r2SCAN+rVV10 run on LaBi3Se6 in P2_1/m, monoclinic finished: pressure derivative of the band gap = -1.3 meV/GPa, calculated V(dE_g/dV) = 0.05 eV, calculated derivative of the smallest direct gap with respect to ln V = -0.95 eV, bulk modulus (K) = 39.2 GPa
r²SCAN run on Li3RhNp2Se6 in C2/m, monoclinic finished: hole effective mass mh* at 17° from the (100) normal = 1.4 m₀, m*h,b = 1.8 m₀, hole effective mass mh* at 17° from [001] = 5.7 m₀
r²SCAN run on K2LiPu3O12 in R-3m, rhombohedral finished: valence band effective density of states Nv at 300 K = 2e+20 cm⁻³, spacing between the uppermost valence band and the next one of like spin = 0.03 eV, absolute energy difference between the majority- and minority-spin VBMs = 0.09 eV
r2SCAN shifted to the HSE06 gap+SOC run on zinc indium telluride in I-4, tetragonal finished: ordinary refractive index at 589 nm = 3.53, nc(589 nm) = 3.44